formula, symmetry, theory, min. optical phonon freq. at Γ (imag. as negative) [cm⁻¹], ⟨ε_∞⟩, directionally averaged long-wavelength refractive index
CdMg₄O₅, Immm, DFT-LDA, 106.6, 3.672, 1.916